formula & system & theory & ground-state Bader charge of O [e] & change in O Bader charge relative to the perfect crystal [e] \\
\hline
α-quartz silicon dioxide & defect pair of an aluminum atom occupying a silicon lattice site and an oxygen vacancy defect, charge +1, atom: O with 1 Si at 1.61 Å and 1 Al at 1.68 Å, 1.7 Å from the defect & r2SCAN & -1.60 & 0.02 \\